formula & space group & system & method & remark & result \\
\hline
amorphous InGaZnO4 of low density (5.24 g/cm³) & - & O atom (bonded to 2 In, 1 Ga and 1 Zn; 3.68 Å from the defect) at an O vacancy holding one H (charge -1; as H on metal; the missing O was bonded to 2 Ga and 1 Zn; nearest metals Zn at 1.5 Å, Ga at 1.7 Å, Ga at 2.1 Å, In at 3.3 Å and In at 3.8 Å) & r²SCAN & not checked against measurements; a learned potential made the glass; metals trap two of the electrons, and in HSE06 such forms are almost never as stable as charge +1; without the cell's charged background, about 0.2 eV higher per unit of positive charge; with the core hole its sign may differ & O 1s XPS binding energy shift (initial-state approximation) referenced to the mean of all O sites in the defect-free film 0.31 eV; initial-state O 1s core-level shift (CLS) from the same atom's binding energy in the pristine structure -0.30 eV \\
monoclinic hafnium oxide & P2$_{1}$/c & C incorporated on the O sublattice paired with Lu incorporated on the Hf sublattice, net charge +3, oxygen site of coordination number 3, defect symmetry C1 & PBEsol at r2SCAN's lattice & the structure may be metastable in r2SCAN & average distance between the defect C atom and 2 neighboring O atoms 1.324 Å \\
reaction Ru(EtCp)(dmpd)* → Ru(CH3C(CH)CHC(CH2)CH3)(EtCp)* + H* on Ru(0001) precovered with 0.6 dmpd per nm² & - & 1.59 nm² cell, dmpd: 2,4-dimethylpentadienyl & optB88-vdW//rev-vdW-DF2 & the same calculation in rev-vdW-DF2 missed its lab check on clean surfaces' barriers; it binds differently on the clean surface & TS energy shift, covered minus clean surface, gas-referenced 0.29 eV \\
c-indium oxide & - & C incorporated on the O sublattice paired with W incorporated on the In sublattice, charge +3, C1 symmetry, local vibrational mode: the 2nd highest of 2 found about its light atoms & RPBE at r2SCAN's lattice & its lab check passed, but had no case like this & harmonic frequency 724 cm^-1 \\
a-SiO$_{2}$ slab with 4.1 surface OH per nm² & - & reaction OH* + EtSH → SEt* + H2O (EtSH = ethanethiol), lateral cell area 1.45 nm², under 10 Pa of gas & transition-state theory on r2SCAN+rVV10 & this method missed its lab check on sticking probabilities; one patch of a glass that a learned potential made; the slab has a lower form & Arrhenius E$_{a}$ of the reaction from the adsorbed state at 250 °C 1.77 eV; log10 of the forward prefactor in s⁻¹ at 250 °C, with the adsorbed state as the initial state 11.4; log10 of the surface reaction rate constant relative to the adsorbed state, k in s⁻¹, T = 250 °C -5.6; lg(k$_{rev}$/s⁻¹), T = 250 °C 6.2; log10 of the reactive sticking probability at 250 °C -15.1 \\
TiN(111) with θ(O) = 1 at the next N sites and θ(H) = 1/3 on top of the O & - & tetrakis(dimethylamido)hafnium adsorbed, surface cell area 0.93 nm² & r2SCAN+rVV10 & not checked against measurements; a lower, reacted state exists & non-dissociative adsorption energy (negative if bound) -0.66 eV \\
short-circuited Pt(001)/PbTiO$_{3}$(001)/Pt(001) capacitor with a tetragonal P4mm film & - & 21 cation planes thick, ending in TiO2, fcc Pt strained to fit the film, abrupt single-domain model & r2SCAN+rVV10 & not checked against measurements & lowest eigenvalue of the in-plane strain tensor of the electrode matched to the film (tension positive) -1.4 %; highest eigenvalue of the in-plane strain tensor of the electrode matched to the film (tension positive) -1.4 % \\
Si(111), with one H on each top Si atom, after replacing 5.2 H per nm² by I & - & 1.15 nm² cell & HSE06//r2SCAN+rVV10 & r2SCAN+rVV10 missed its lab check on level shifts & ΔE$_{vac}$ vs. the unmodified surface (referenced to the potential deep in the slab) 0.46 eV \\
bare IrO2(110) & - & surface O atom (bonded to 2 Ir; level with the surface's top heavy atom; one of 6 alike) & r2SCAN+rVV10 & the thin slab distorts & length of the O–Ir bond 1.96 Å \\
SiH$_{3}$OH/Mo(110) adsorption system & - & - & detailed balance with unit sticking on rev-vdW-DF2 & this method missed its lab check on binding energies; some starts fell apart, so it may be short-lived & lg(k$_{des}$/s⁻¹) at T = 200 °C -10.4; lg(k$_{des}$/s⁻¹) at T = 300 °C -5.6; lg(k$_{des}$/s⁻¹) at T = 400 °C -2.3 \\
amorphous 2:1:1 indium-gallium-zinc oxide & - & In atom (bonded to 5 O; 3.97 Å from the defect) at an O vacancy holding two H (charge +2; as one H on metal and a hydroxyl; the missing O was bonded to 2 Ga and 1 Zn; nearest metals Ga at 1.8 Å, Ga at 1.9 Å, Zn at 2.1 Å, Ga at 2.5 Å and Ga at 3.7 Å) & LAK on r2SCAN geometries & such values missed their lab check, which had only other elements; a learned potential made the glass & ¹¹⁵In quadrupole coupling C_Q (eQV_zz/h) 235 MHz \\
isolated slab with 6 metal-atom layers built from bulk non-polar Pbcn ZrO$_{2}$ in the (100) orientation & - & orientation given for a 5.0 × 5.6 × 5.2 Å bulk cell, each surface carrying 1 adsorbed H$_{2}$O per 29 Å² & r2SCAN+rVV10 & not checked against measurements; the Pbcn crystal isn't quite a minimum & percent change in the distance between cation planes 1 and 2 with respect to the bulk (counting inward from each surface and averaging the two) -7.2 %; percent change in the distance between cation planes 2 and 3 with respect to the bulk (counting inward from each surface and averaging the two) 3.4 %; percent change in the distance between cation planes 3 and 4 with respect to the bulk (counting inward from each surface and averaging the two) -5.5 % \\